Calculated properties

We ran HSE06 hybrid DFT on O8Sn3Zn2 (space group P4332) and found that its calculated band gap is 3.58 eV.

We ran the study of a defect (r²SCAN, against HSE06's band edges, with one trapped carrier's self-interaction removed) on the K_{Ba} defect in Ba3O4Sn (space group Pmn21) and found that its defect's formation energy in mid-gap, under the growth that favours it is -0.19 eV.

When the (101) surface of Na2ZnSnS4 (space group I-4) is calculated with r2SCAN meta-GGA, the surface energy is 0.44 J/m2.

When Be2CuGaTe4 (space group I-42m) is calculated with r²SCAN+rVV10 (remark: no self-trapped carrier was found), the hole self-trapping energy is 0.00 eV.

We ran an optimally tuned hybrid (PBE-based) on ordered Ge0.1875Si0.8125 (space group P1) and found that its tuned share of exact exchange at short range is 21.7 % and its spread of the Wannier function that it's tuned on is 1.92 Å².

We ran r2SCAN meta-GGA on Ti4Cu2O (space group Fd-3m) and found that its energy of formation is -0.97 eV/atom.

Experiment gives Ba (Im-3m) a work function of 2.52 eV (approximate, photoelectric threshold). We ran r2SCAN meta-GGA on the (10-10) surface of hexagonal close-packed elemental barium and found that its work function is 2.31 eV.

We ran r²SCAN+rVV10, against HSE06's band edges on the H_{i} defect in HfSe2 (hafnium(IV) selenide) (space group P-3m1) and found that its defect's deepest level, from the nearer band edge is 0.35 eV, its defect's donor level, below the conduction-band bottom is 0.35 eV, its defect's acceptor level, above the valence-band top is 0.81 eV and its formation energy of interstitial H⁺ at the valence-band top is 0.88 eV.